DFT results

Q: What does r2SCAN+rVV10 give for Pbcn-phase HfO2:V (V on 12.5% of cation sites) with compensating cation vacancies on 3.12% of cation sites (stress-free, Hf27V4O64 SQS supercell, one configuration)?
A: The effective coordination number of V is 4.2, the mean bond length of V is 1.798 Å, the effective coordination number of Hf is 5.7, the mean bond length of Hf is 2.074 Å, the effective coordination number of O is 2.6 and the mean bond length of O is 2.020 Å.